formula, space group, system, method, remark, result
c-Ge (Fd-3m) at a substitutional Bi doping level of 6.8×10²⁰ cm⁻³ (atomic fraction 1.56%), -, "regularly spaced neutral dopants, constrained to the pristine r2SCAN cell, no SO coupling, CBM assigned to the L point", TASK on r2SCAN geometries, the same calculation in HSE06 missed its lab check; the band edge that is followed isn't the host's outermost in this method, computed change in the band gap on doping (between the host-like band edges) -0.053 eV
CH3NHCH2 on the (111) surface of copper, -, -, rev-vdW-DF2, this method missed its lab check, "formation energy (against CH4(g), NH3(g) and H2(g)) 2.06 eV"
SiH2(NiPr2)(g) dissociating to SiH2(g) and NiPr2(g), -, -, r2SCAN-D4//ωB97X-D3(BJ), not checked against measurements, bond dissociation energy at 0 K 3.02 eV
atomic O adsorbed on bare amorphous InGaZnO4, -, θ = 0.86 nm⁻², RPBE-D3//r2SCAN+rVV10, "not checked against measurements; one small patch, and a learned potential made the glass; a bond of the surface opens", adsorption energy (negative if bound) -2.51 eV; adsorption energy (against half a free O2 molecule) 0.38 eV
hexagonal Ru, #194, "compressed along the [2-1-10] axis, cell otherwise free to relax", r2SCAN, past the first instability in r2SCAN, "transverse strain (perpendicular to the load and to [0001], at 14% compressive strain) 5.1 %; transverse strain (perpendicular to the load and to [0001], at 15.3% compressive strain) 6.3 %; transverse strain (perpendicular to the load and to [0001], at 16% compressive strain) 7.4 %; transverse strain (perpendicular to the load and to [0001], at 16.2% compressive strain) 7.8 %; transverse strain (perpendicular to the load and to [0001], at 16.5% compressive strain) 8.5 %; transverse strain (perpendicular to the load and to [0001], at 17% compressive strain) 9.6 %"
"Ba:ZrO2 in the antipolar Pbca phase, 3.12 cation% Ba, with compensating V_O on 1.56% of O sites", -, "epitaxially strained to the (111) plane of the polar phase at -2% biaxial strain, in its own lowest-energy orientation, single Zr31BaO63 SQS", r2SCAN+rVV10, not checked against measurements, energy relative to the polar Pca21 film -26.7 meV per formula unit
AlN(0001) with H background coverage around the reaction site, -, "reaction NH2* + H* → NH* + H2(g) (elimination from an adsorbed fragment; the group's H leaves with the other site's H) at two neighbouring top atoms (Al-NH2 and Al-H), θ(H) = 3/4, in-plane cell area 1.00 nm²", RPBE//r2SCAN+rVV10, not checked against measurements; the surface rearranged as it relaxed, activation barrier 1.35 eV; reverse barrier (from the adsorbed products) 0.83 eV
"amorphous Si3N4 film surface with NH2 and NH site densities of 4.3 and 4.3 nm⁻², respectively", -, "(cyclopentadienyl)tris(dimethylamido)hafnium adsorbed on a full inhibitor layer of benzotriazole (bound by benzotriazole + NH2* → C6H4N3* + NH3; 3.4 per nm²), less one molecule per cell,, 1.16 nm² of surface per supercell", rev-vdW-DF2//r2SCAN+rVV10, not checked against measurements; one patch of a glass that a learned potential made; the slab has a lower form, molecular adsorption energy (negative if bound) -0.81 eV
bare monoclinic HfO2(001), -, "ordered monolayer of the phosphonic acid C10H6F17O3P (R-PO(OH)2 → RPO3H* + H*, R = 1H,1H,2H,2H-perfluorodecyl, H* on a surface anion), 1.9 molecules per nm², 1 per cell", r2SCAN+rVV10 on rev-vdW-DF2 geometries, "this kind of calculation missed its lab check; such changes were mostly too negative; protons moved, so the layer isn't quite the equation's product; includes a rearrangement of the surface; the reference surface relaxed to a lower form", "change in work function on coating (the step in the vacuum level, with no band bending) -0.80 eV"
"initially bare Mo(110), after adsorbing 4.8 Br per nm²", -, "reaction 1/2 Br2(g) → Br(surface), 0.84 nm² cell", rev-vdW-DF2//r2SCAN+rVV10, r2SCAN+rVV10 missed its lab check, mean reaction energy (from zero up to this coverage) -2.82 eV; mean reaction energy (from 3.6 per nm² up to this coverage) -2.78 eV
gaseous BFCl, -, name: chlorofluoroboron, binary-encounter-Bethe (BEB) theory on Hartree-Fock orbitals with an ωB97M-V threshold, not checked against measurements, total electron-impact ionization cross section at 70 eV 5.49 Å²; total electron-impact ionization cross section at 100 eV 5.47 Å²; total electron-impact ionization cross section at 200 eV 4.49 Å²; total electron-impact ionization cross section at 500 eV 2.72 Å²; total electron-impact ionization cross section at 1000 eV 1.67 Å²
amorphous SiO2 of low density, -, "one N2 molecule, at one cell's lowest site, centred 3.26 Å from the nearest atom of the undisturbed glass, closest contact N to O 3.17 Å", r2SCAN on r2SCAN+rVV10 geometries, not checked against measurements; the glass is a bond-switching model, "solution energy (from the free gas, negative if bound) -0.09 eV"
reaction NiCp2* + H* → Ni(Cp)* + CpH* on Ni/Si-terminated NiSi(111), -, -, optB88-vdW//rev-vdW-DF2, "the same calculation in rev-vdW-DF2 missed its lab check; the surface itself rearranges; the saddle is only one stage's, and another may be higher; DFT didn't follow the whole path", activation barrier from the separately adsorbed reactants 1.86 eV
formation of HF* and Si* from SiF* and H* on the Si-terminated IrSi (011) facet (axis convention b < a < c), -, -, harmonic transition-state theory on optB88-vdW//rev-vdW-DF2, the same calculation in rev-vdW-DF2 missed its lab check on barriers, "log10 of the forward rate constant in s⁻¹ (200 °C, per site at unit coverages) -4.9; log10 of the forward rate constant in s⁻¹ (300 °C, per site at unit coverages) -1.8; log10 of the forward rate constant in s⁻¹ (400 °C, per site at unit coverages) 0.4; log10 of the backward rate constant in s⁻¹ (300 °C, per site at unit coverages) 9.9"
"P-doped silica glass (PSG, atomic P/Si = 1/8, Si32P4O74 supercell)", -, "reaction P-O + H2O → P-OH + H-O of one molecule with one P-O bond, at a representative 1.54 Å P–O bond, attacked P coordinated by 4 O, leaving O by 1 P and 1 Si, P–O–Si angle 157°", r2SCAN+rVV10, not checked against measurements; the glass is a bond-switching model; other bonds change too, energy of the molecule beside the bond before it reacts (relative to the free gas and the empty glass) 0.22 eV
"Pca21-phase HfO2 with aluminum on 6.25% of its cation sites, 1.56% of its O sites vacant to compensate and a further 1.56% vacant without compensation", -, "fully relaxed, one Hf30Al2O62 SQS, uniform shift-across (SA) switching path through Pbcm, O passing through the cation planes", r2SCAN+rVV10, -, mean travel of the anions relative to the cations 0.735 Å; effective charge of an anion over its travel -2.04 e
"Si-N bond breaking by HF (aqueous, SiO_xN_y cluster model Si(OSiH3)2(OH)-NHSiH3)", -, "with 3 extra explicit water molecules and 1 M etchant, via an associative route", r2SCAN-D4/SMD//B3LYP-D4, this method missed its lab check, "Gibbs energy of the reactant complex relative to the separated reactants (25 °C) 21.6 kJ/mol; Gibbs energy of the first transition state relative to the separated reactants (Si-F forms and H transfer, 25 °C) 47.9 kJ/mol; Gibbs energy of the first intermediate relative to the separated reactants (adduct, 25 °C) 39.0 kJ/mol; Gibbs energy of the second intermediate relative to the separated reactants (adduct, 25 °C) -1.0 kJ/mol; Gibbs energy of the third transition state relative to the separated reactants (Si-N breaks, 25 °C) 0.4 kJ/mol; Gibbs energy of the product complex relative to the separated reactants (25 °C) -24.7 kJ/mol"
gaseous Co(MeCp)(chd), -, "chd: 1,3-cyclohexadiene", PBE0-D3(BJ), -, shortest Co-C distance (centre to ligand) 1.953 Å; longest Co-C distance (centre to ligand) 2.083 Å; intrinsic atomic orbital charge on the central Co 0.85 e; Bader charge on the central Co 0.66 e
pseudomorphically strained Pd thin film on an adsorbate-free Ti-terminated TiN(111) substrate, -, θ = 3 ML, r2SCAN+rVV10, the slab's magnetism may be an artefact, work function 5.14 eV; shortest distance from the first layer to substrate Ti 2.66 Å; Bader charge per atom of the first layer -0.60 e; magnitude of the top layer's Hirshfeld spin moment per atom 0.31 μB; top layer's d-band centre relative to the Fermi level -1.54 eV
dissociation of adsorbed CHOH into adsorbed HCO and an adsorbed H atom on Ni-terminated δ-Ni2Si(100) (axes b < a < c), -, -, rev-vdW-DF2, -, O-H distance in the transition state (breaking bond) 1.44 Å; magnitude of the transition state's imaginary frequency (rigid slab) 779 cm-1; net Bader charge on the adsorbate in the transition state -0.14 e; zero-point correction to the forward barrier -0.21 eV
the gas-phase dissociation SiMe3(OMe) → SiMe3 + OCH3, -, -, CCSD(T)//ωB97X-D3(BJ), not checked against measurements, bond dissociation energy at 0 K 5.11 eV
abstraction reaction SiH2I2 + H → SiH2I + HI in the gas phase, -, -, transition-state theory with Eckart tunneling on r2SCAN-D4//ωB97X-D3(BJ), -, "log10 of the rate constant in cm³ molecule⁻¹ s⁻¹ (100 °C, high-pressure limit) -9.6; log10 of the rate constant in cm³ molecule⁻¹ s⁻¹ (200 °C, high-pressure limit) -9.7; log10 of the rate constant in cm³ molecule⁻¹ s⁻¹ (300 °C, high-pressure limit) -9.7; log10 of the rate constant in cm³ molecule⁻¹ s⁻¹ (400 °C, high-pressure limit) -9.8"
reaction Ir(chd)* → Ir(cyclo[CH2CHCHCHCHCH])* + H* on Ir(211), -, "chd: 1,3-cyclohexadiene", harmonic transition-state theory on r2SCAN+rVV10//rev-vdW-DF2, "the same calculation in rev-vdW-DF2 missed its lab check on barriers; the barrier may be far too high, as the path may not begin at the reactant's lowest pose", "log10 of the forward rate constant in s⁻¹ (200 °C) 6.8; log10 of the forward rate constant in s⁻¹ (300 °C) 7.9; log10 of the forward rate constant in s⁻¹ (400 °C) 8.7; log10 of the backward rate constant in s⁻¹ (300 °C, per site at unit coverages) 0.9"
a-Ta2O5 slab with 4.7 surface OH per nm², -, "HfCl4 adsorbed on a full inhibitor layer of butanethiol (bound by BuSH + OH* → C4H9S* + H2O; 3.1 per nm²), less one molecule per cell,, 1.27 nm² of surface per supercell", ωB97M-V//r2SCAN+rVV10, not checked against measurements; includes a rearrangement of the surface; one patch of a glass that a learned potential made; the slab has a lower form, molecular adsorption energy (negative if bound) -1.93 eV